DFT results

[r2SCAN+SOC] TaTcIrAl (F-43m): density of electronic states g(E) within roughly 0.4 eV on either side of the Fermi level = 0.047 states/eV per atom
[r2SCAN meta-GGA] hexagonal TiIrGe (P-62m, no. 189): density of electronic states g(E) within roughly 0.4 eV on either side of the Fermi level = 0.636 states/eV per atom
[DFT (PBEsol)] orthorhombic ScCoP (Pnma, no. 62), neutral Va_Co, simulation box of 24 atoms: density of electronic states g(E) within roughly 0.4 eV on either side of the Fermi level = 0.676 states/eV per atom, spin polarization near EF = -2.90 %, cell spin magnetic moment = 1.752 μ_B, maximum local spin moment = 0.342 μ_B
[HSE06 hybrid DFT] TiAl3-type TaPd3, Cd_Pd (site 2 of 2), 1/27 substitution: density of electronic states g(E) within roughly 0.4 eV on either side of the Fermi level = 0.291 states/eV per atom
[DFT (PBEsol)] A15 Mo3Si (Pm-3n), In substituting for Si, 1 in 8: density of electronic states g(E) within roughly 0.4 eV on either side of the Fermi level = 0.491 states/eV per atom
[DFT-LDA] monoclinic LaNi6Cu6 (C2/m, no. 12): density of electronic states g(E) within roughly 0.4 eV on either side of the Fermi level = 0.826 states/eV per atom
[r2SCAN meta-GGA] tetragonal AgGa6 (P4/mmm, no. 123): density of electronic states g(E) within roughly 0.4 eV on either side of the Fermi level = 0.344 states/eV per atom
[r2SCAN meta-GGA] monoclinic LaNi4Zn8 (C2/m, no. 12), Mg_Zn (10-fold site), 1/16 substitution: density of electronic states g(E) within roughly 0.4 eV on either side of the Fermi level = 0.538 states/eV per atom
[r2SCAN+SOC] tetragonal TaPd (P4/nmm, no. 129), Ca_Pd, 1/16 substitution: density of electronic states g(E) within roughly 0.4 eV on either side of the Fermi level = 0.681 states/eV per atom
[r2SCAN+D3(BJ)] LuIn5C3At6 (P31m): density of electronic states g(E) within roughly 0.4 eV on either side of the Fermi level = 0.212 states/eV per atom, mixing energy relative to Lu2CAt2 and In2CAt2 in the P-3m1 structure = -13.54 meV/atom
[HISS] CoNi7Ge4 (Pm): density of electronic states g(E) within roughly 0.4 eV on either side of the Fermi level = 0.269 states/eV per atom
[HSE06 hybrid DFT] TiAl3-type Pd3In (I4/mmm) (remark: doubtful: the average over energy may be far from the value at the Fermi level itself, and can even change the other way): density of electronic states g(E) within roughly 0.4 eV on either side of the Fermi level = 0.289 states/eV per atom
[r2SCAN meta-GGA] CaCuO2 (P4/mmm), Zn substituting for Cu, 1 in 8: density of electronic states g(E) within roughly 0.4 eV on either side of the Fermi level = 0.160 states/eV per atom
[r2SCAN meta-GGA] Tl2CuNiF6 (P4/mmm) (remark: not the ground state): density of electronic states g(E) within roughly 0.4 eV on either side of the Fermi level = 0.168 states/eV per atom, spin polarization near EF = -94.06 %, maximum local spin moment = 1.782 μ_B
[r2SCAN meta-GGA] ZrTi2Te6 (P-31m), Ta substituting for Ti, 1 in 6: density of electronic states g(E) within roughly 0.4 eV on either side of the Fermi level = 0.441 states/eV per atom
[SOGGA11] trigonal Pt5S3Se6Te (P3m1, no. 156): density of electronic states g(E) within roughly 0.4 eV on either side of the Fermi level = 0.277 states/eV per atom